Simulation summary

tetragonal NbRu₃Co₂Al₄ [#99], neutral V_Ru (next to 8 Al, 1 Co and 5 Ru), supercell size: 40 atoms by r2SCAN+rVV10 => density of electronic states g(E) within roughly 0.4 eV on either side of the Fermi level 0.511 states/eV per atom
antiperovskite Fe₃ZnC, Ga_Zn, 1 of 8 replaced by PBEsol+DMFT => largest lasting magnetic moment of any d shell in the paramagnetic regime 1.217 Bohr magnetons, maximum instantaneous local moment of a d shell 2.052 Bohr magnetons
Pb2SnS3 [Pmmn], (010) surface, 6.2 Å film by HSE06 => avg. NN distance rNN 2.606 Å, extent of the slab's atomic coordinates along the surface normal 3.983 Å, separation of the closest pair of atoms 2.494 Å
Be2La2O5 [C2/c], S substituting for O (site 3 of 4), 1 in 20 by r²SCAN => calculated largest eigenvalue gap in the neighborhood of the Fermi level 3.846 eV, calculated HOMO-LUMO energy gap ΔEHL 3.846 eV
orthorhombic Y₃ScBiTe₃ [#38] by LAK (remark: doubtful: it includes the strain energy of another functional's geometry) => mixing energy relative to Sc₄BiTe₃ and Y₄BiTe₃ in the Cmmm structure 6.094 meV atom⁻¹
monoclinic In₇P₄As₃ [#8] by PET-MAD-S 1.6 (machine-learned potential) => formation energy from the elements -0.37 eV atom⁻¹
trigonal MoP [#156], Re_Mo, 1 of 18 replaced by SCAN => density of electronic states g(E) within roughly 0.4 eV on either side of the Fermi level 0.369 states/eV per atom
monoclinic In₆Al₃GaP₂As₈ [#5] by MACE-MPA-0 (machine-learned potential) => polycrystalline longitudinal elastic wave velocity vl 4.553 km s⁻¹, transverse sound velocity vt of the polycrystalline aggregate 2.367 km s⁻¹, Debye temperature from elastic constants 264.8 K
Mg5AuZn2 [I4/mcm] by PBEsol => bulk modulus B0 56 GPa
B-Ta₂O₅, Ga_Ta, Ga doping level: 25% by r²SCAN => total spin magnetic moment of the cell 2 Bohr magnetons, maximum spin magnetic moment on a single atom 0.777 Bohr magnetons
Ba5CaMg4 [P4/mmm] by PBEsol => formation energy from the elements -0.05 eV atom⁻¹
monoclinic Cu₂CoCrO₄ [#12], N_O (next to 3 Co and 1 Cu), 1 of 16 replaced by HSE06 (remark: doubtful) => calculated largest eigenvalue gap in the neighborhood of the Fermi level 1.817 eV, total spin magnetic moment of the cell 1 Bohr magnetons
tetragonal BaCuO₂ [#123], neutral V_Cu, supercell size: 32 atoms by HSE03 => density of electronic states g(E) within roughly 0.4 eV on either side of the Fermi level 0.130 states/eV per atom
GaAl3PSb3 [R3m], (11-20) surface, 4.2 Å film by PET-OMat-S (machine-learned potential) => specific surface energy 0.41 J/m²
monoclinic ordered PdSe₀.₅S₁.₅ [#4] by HSE06 (remark: doubtful: it relaxed to a cell whose proportions differ from the given one's by over 8%) => formation energy from the elements -0.42 eV atom⁻¹
rhombohedral KNbO3 [R3m] by DD-PBE0 => calculated largest eigenvalue gap in the neighborhood of the Fermi level 4.044 eV, calculated HOMO-LUMO energy gap ΔEHL 4.044 eV
monoclinic Ga₂Al₃Sb₄P [#8] by PBEsol (remark: doubtful) => me* 0.19 m_0
orthorhombic YPt₂Si (100) [#62], d_slab = 10.9 Å by r2SCAN+SOC => work function Φ 4.88 eV
orthorhombic ordered Si₀.₂₅Ge₀.₇₅O₂ [#18] by r²SCAN => cell volume per atom 14.5 Å³/atom
CaNiRuGe2 [I-4m2], neutral N interstitial, 25-atom cell by PBEsol => density of electronic states g(E) within roughly 0.4 eV on either side of the Fermi level 0.436 states/eV per atom
InGaSeTe [P63mc] by HSE06+D3 => calculated bandgap energy 1.33 eV
monoclinic Mn₂Fe (001) [#15], d_slab = 9.8 Å by vdW-DF3-opt1 => calculated bandgap energy 0.00 eV
InGaAl5P7 [R3m], neutral P vacancy (site 4 of 7), 42-atom cell by PBEsol (remark: doubtful: the moment doesn't fit the electron count, so bands are partly filled on this k-mesh) => total spin magnetic moment of the cell 0.875 Bohr magnetons, maximum spin magnetic moment on a single atom 0.079 Bohr magnetons
tetragonal Sc₂TiGa₉ [#123], neutral Ti_Ga (site 3 of 4), 24-atom simulation cell, with respect to the elemental phases by AM05 (remark: doubtful: it includes the strain energy of another functional's geometry) => defect formation energy 0.43 eV
monoclinic Sr₃Au₄Al₂ (010) [#12], d_slab = 4.6 Å by r²SCAN => density of electronic states g(E) within roughly 0.2 eV on either side of the Fermi level 0.578 states/eV per atom
tetragonal TaRu₃Al₂ (110) [#123], d_slab = 4.3 Å by HSE06 => calculated bandgap energy 0.00 eV
rhombohedral BaAgZn₂ [#166] by MACE-MPA-0 (machine-learned potential) => cell volume per atom 26.7 Å³/atom
Hf2ZrV2Se10 [C2/m], sheet, 2 layers by LDA => density of electronic states g(E) within roughly 0.2 eV on either side of the Fermi level 0.577 states/eV per atom, maximum spin magnetic moment on a single atom 1.312 Bohr magnetons
rhombohedral KBiTe₂ (11-20) [#166], d_slab = 4.5 Å by PBEsol => ionisation energy 4.53 eV
triclinic AuGaTe₃ (010) [#2], d_slab = 12.8 Å by HSEsol => ionisation energy 4.91 eV
orthorhombic ZrAuAl₂ (001) [#63], d_slab = 13.4 Å by r2SCAN+SOC => density of electronic states g(E) within roughly 0.2 eV on either side of the Fermi level 0.638 states/eV per atom
tetragonal Sc₄Zr₅ (110) [#139], d_slab = 6.7 Å by HISS (remark: doubtful: it includes the strain energy of another functional's geometry) => specific surface energy 1.26 J/m²